DFT results

HSE predicts that the germanium–vacancy pair (V_C–Ge_C) in cubic diamond (carbon) (charge 0, spin 1, about D3d symmetry, nucleus: C with 4 C at 1.54 to 1.56 Å, 2.46 Å from the atom with the most spin, mean of 6 alike) has an isotropic ¹³C hyperfine coupling constant of 5.09 MHz, a dipolar ¹³C hyperfine coupling constant T (A∥ = a_iso + 2T) of 1.17 MHz, a local spin population from Voronoi analysis of 0.016 electrons, a s-orbital spin population in the atom's PAW sphere of 0.002 electrons and a p contribution to the site's PAW-sphere spin magnetisation of 0.011 electrons.

ωB97M-V/SMD//B3LYP-D4 predicts that the third transition state in the aqueous cleavage of the Si-O bond of Si(OH)F2-OH by HF with H3PO4 (3 further explicit waters, etchant at 1 mol/L, its parts already together, associative path; at this point: Si-O breaks) (remark: a structure keeps a stray imaginary mode) has a Si-O WBO (bond to leaving group) of 0.25, a net atomic charge of the silicon centre from intrinsic atomic orbitals of 2.06 e and an IAO partial charge of the leaving oxygen atom of -0.69 e.

r²SCAN predicts that gallium-site cadmium in beta-gallium oxide (space group C2/m, No. 12) (gallium site having 6 oxygen neighbours, mean distance 2.00 Å, excess of spin-up over spin-down worth 1 μB at charge 0 and 0 μB at charge -1) has a configuration coordinate displacement ΔQ for the 0/-1 transition of 1.48 amu^½ Å and a maximum displacement of any atom between the q = 0 and q = -1 geometries of 0.09 angstrom.

r2SCAN+rVV10//rev-vdW-DF2 gives MoCp2Cl2 adsorbed on Mo(110) precovered with 14.3 Al per nm² (supercell area of 1.75 nm²) (remark: the same calculation in rev-vdW-DF2 missed its lab check on clean surfaces; an adsorbed state may be short-lived; it may split as it lands; the clean surface was searched harder than the layer; it binds differently on the clean surface) a ΔE_ads relative to the clean surface (positive = weaker adsorption) of 1.88 eV.